- bare Mo(110) versus amorphous Si3N4 with 4.3 NH2 and 4.3 NH per nm², initial uptake of MoCl5 after the inhibitor butyl(dimethylamino)dimethylsilane (100 Pa; a layer with a one-molecule gap in each cell wherever it stays), precursor at 10 Pa: transition-state theory on rev-vdW-DF2//r2SCAN+rVV10 (no better than guessing on published processes) (remark: this method missed its lab check on sticking probabilities; first steps on ideal surfaces, not a film's selectivity; one patch of a glass that a learned potential made; the limits are for a further step that takes 1 s or no time; the slab has a lower form; this approach missed its lab check on selectivity; uptake on Mo(110) is rough; uptake on Si3N4 may be too high) lower limit of log10 of the uptake rate on Mo(110) over that on Si3N4 (550 °C) 0.4, upper limit of log10 of the uptake rate on Mo(110) over that on Si3N4 (550 °C) 1.4